Q: What does HSE06 give for Al3Ru5 [P-6m2] (remark: doubtful: it includes the strain energy of another functional's geometry)?
A: The ΔEf is -0.1 eV atom⁻¹.

Q: What does PET-OMat-S (machine-learned potential) give for ε-Fe2N-type tungsten hemicarbide?
A: The ΔEf is 0.0 eV atom⁻¹.
When W2C (hexagonal) is measured, the formation enthalpy is -26.4 kJ/mol, or -0.0912 eV/atom (298 K).

Task: estimate the PBEsol result for ZnPtAgTa [I-4m2].
Answer: ΔEf -0.2 eV atom⁻¹

Q: What does r²SCAN+D3(BJ)-ATM give for TiGa2CaO6 [R3] (remark: doubtful: it includes the strain energy of another functional's geometry)?
A: The ΔEf is -2.7 eV atom⁻¹.